At the r²SCAN+rVV10, against HSE06's band edges level, Pd on In's site in InGa4Sb5 (R3m) shows an acceptor ionization energy ΔEA from the valence band edge of 0.20 eV and a deepest defect level measured from the nearest band edge of 0.20 eV.
According to r²SCAN+U, ErCrF6 (P312) has a bulk modulus B of 56 GPa.
At the HSEsol level, Cu7In8SnTe16 (I-4) shows a mean atomic volume of 30.8 Å³/atom.
According to HSE06, double perovskite La2MgTiO6 has a computed min. direct gap of 4.94 eV and a computed fundamental gap including spin–orbit effects of 4.92 eV.
According to r²SCAN, C15 SrRh2 has a maximum magnetic moment on an individual atom of 0.29 μ_B, a net magnetization of 0.11 T, an abs(P(EF)) of 35 % and an energy by which FM order is favored over the best competing order of 9 meV per magnetic atom.
According to RPBE, CuSnAsTe (R3m) (remark: on (0001)) has a double-layer capacitance (RPBE) of 13.5 μF/cm² and a RPBE potential of zero charge U_PZC of -0.50 V.
At the r²SCAN+U level, a neutral vanadium vacancy defect in CrVMoO7 (P-1) shows a ΔM_tot per vacancy of 1 μ_B.
At the r²SCAN level, Mn6N (C2/m) shows a ΔHf of -0.21 eV per atom.
According to r²SCAN, Si3C (P-4m2) has a mean atomic volume of 14.7 Å³/atom.
At the r²SCAN level, the (121) surface plane of PdCu4 (P4_2/m) shows a surface energy σ of 1.72 J/m².
According to r²SCAN, CeHfNi2 (Amm2) has a net magnetic moment μ of 0.00 μ_B/atom.
At the rev-vdW-DF2 level, Nb3S2 (I4/mmm) shows a mean atomic volume of 17.1 Å³/atom.
According to the study of a defect (r²SCAN+rVV10, against HSE06's band edges), interstitial Cu in In4SbAs3 (P-43m) has a ΔHf of the defect at EF = E_VBM + Eg/2 in its most favorable growth limit of 0.81 eV and an energy to form the interstitial from its elemental reservoir at a mid-gap Fermi level of 0.81 eV.
According to r²SCAN, Mg2Mn2Nb2O9 (P-3c1) has a computed electronic band gap of 2.21 eV.
According to r²SCAN, Y6SnS4 (Cmcm) has a bulk modulus B of 84 GPa.
At the LDA level, ScHf5N5 (C2/m) shows a mean atomic volume of 12.0 Å³/atom.
According to HSE06, K3Er4Cu5Te10 (Pmn2_1) (remark: 4f levels left out) has a computed min. direct gap of 1.06 eV and a computed fundamental gap including spin–orbit effects of 0.93 eV.
At the r²SCAN level, the (10-11) surface plane of Mn2Ru3Al4 (P-3m1) shows a work function φ of 4.00 eV.
At the the study of doping limits (r²SCAN+rVV10, against HSE06's band edges) level, Ag2InAlTe4 (I-4) shows an n-type doping limit below the conduction band minimum of 0.567 eV and a p-type Fermi level limit above Ev of -0.06 eV.
At the r²SCAN level, BaRu2B2 (I4/mmm) shows a ΔHf of -0.36 eV per atom.
At the r²SCAN level, Sc5SiTe5 (Cm) shows a bulk modulus B of 55 GPa.
According to r²SCAN+rVV10, Sm16WZn7Sb32 (I-42m) has a ΔHf of -0.81 eV per atom.
According to r²SCAN+rVV10, Sc6ZnTe2 (P-62m) has a computed electronic band gap of 0.00 eV.
At the r²SCAN level, CoIr2Te6 (C2/m) shows a mean atomic volume of 24.6 Å³/atom.